Calculated properties

PET-OMat-S+D3(BJ) (machine-learned potential) predicts that Sn₃Si₂Ge [#44] (remark: without LO-TO splitting) has a highest zone-center phonon of 380 cm⁻¹.

rVV10 gives BiSbSeTe₂ [#10] (under uniaxial strain of +0.75% in the [010] direction) (remark: without LO-TO splitting) a highest zone-center phonon of 156 cm⁻¹.